First-principles data

* InGaZnO4 (P2/m), N on O's site next to interstitial F, an ordered alloy: HSE06 hybrid DFT (remark: N_O–F_i(0) can rearrange into a lower defect; the host may rearrange around N_O–F_i(0); N_O–F_i can rearrange into a lower defect) net spin moment (charge 0) 0 μB
* α-aluminium oxide, Ge–Mg complex (Ge$_{Al}$–Mg$_{Al}$): HSE06 hybrid DFT (remark: some electrons of Ge_Al–Mg_Al(-4) may be the host's own) net spin moment (charge -4) 0 μB
* h-BN (P63/mmc), Be on B's site next to interstitial H: HSE06 hybrid DFT net spin moment (charge 0) 0 μB, net spin moment (charge -2) 0 μB
* hafnium dioxide (HfO$_{2}$) (Pca2$_{1}$), Al–Y complex (Al$_{Hf}$–Y$_{Hf}$): HSE06 hybrid DFT (remark: the host may rearrange around Al_Hf–Y_Hf(+1)) net spin moment (charge +1) 1 μB
* diamond cubic elemental silicon (Fd-3m), Au–Se complex (Au$_{Si}$–Se$_{Si}$): HSE06 hybrid DFT (remark: another spin is within 0.1 eV) net spin moment (charge +1) 2 μB
* disilicon dinitride oxide (Si$_{2}$N$_{2}$O) (Cmc2$_{1}$), B–H complex (B$_{Si}$–H$_{i}$): HSE06 hybrid DFT (remark: B_Si–H_i(-2) is lower with its parts further apart) net spin moment (charge -2) 0 μB
* zinc blende gallium monoarsenide, As–vacancy complex (As$_{Ga}$–V$_{Ga}$): HSE06 hybrid DFT (remark: As_Ga–v_Ga(+1) can rearrange into a lower defect; As_Ga–v_Ga can rearrange into a lower defect; another spin is within 0.1 eV) net spin moment (charge +1) 2 μB
* w-aluminium nitride, Be–vacancy complex (Be$_{Al}$–V$_{Al}$): HSE06 hybrid DFT (remark: Be_Al–v_Al can rearrange into a lower defect) net spin moment (charge -3) 1 μB
* gallium(III) antimonide-I, Ga–vacancy complex (Ga$_{Sb}$–V$_{Sb}$): HSE06 hybrid DFT (remark: Ga_Sb–v_Sb can rearrange into a lower defect) net spin moment (charge -1) 0 μB
* diamond-cubic Ge (Fd-3m), In on Ge's site next to interstitial Li: HSE06 hybrid DFT net spin moment (charge 0) 0 μB
* wurtzite GaN (P63mc), Ca on Ga's site next to Mg on Ga's site: HSE06 hybrid DFT (remark: the host may rearrange around Ca_Ga–Mg_Ga(+1)) net spin moment (charge +1) 1 μB
* bixbyite indium sesquioxide (Ia-3), Al–Zr complex (Al$_{In}$–Zr$_{In}$): HSE06 hybrid DFT net spin moment (charge +1) 0 μB
* B4 zinc monoxide, Li replacing Zn (Li$_{Zn}$): HSE06 hybrid DFT (remark: Li_Zn probably holds its hole too weakly here) net spin moment (charge -1) 0 μB
* cubic diamond (carbon), S–C complex (S$_{C}$–C$_{i}$): HSE06 hybrid DFT net spin moment (charge +2) 0 μB, net spin moment (charge +1) 1 μB
* rhombohedral LaAlO3 (R-3c), Sr on La's site next to a vacancy of Al: HSE06 hybrid DFT net spin moment (charge -4) 0 μB
* β-trisilicon tetranitride, C–P complex (C$_{Si}$–P$_{Si}$): HSE06 hybrid DFT net spin moment (charge +1) 0 μB, net spin moment (charge 0) 1 μB, net spin moment (charge -1) 0 μB, net spin moment (charge -3) 0 μB